Calculated properties

Na3CrCl6 (P-31c); PBE0; largest local spin magnetic moment μ_spin 2.964 μB
MoOCl4 (I4); r2SCAN+rVV10; calculated bandgap 1.5 eV
rhombohedral Zn4HgS2Te3 (R3m, No. 160), under biaxial strain of -1% in the (0001) plane; BEEF-vdW; volume 27 Å3/atom
orthorhombic Al6CuRh2Pt3 (Cmmm, No. 65); LAK (remark: doubtful: it includes the strain energy of another functional's geometry); formation energy -0.9 eV atom⁻¹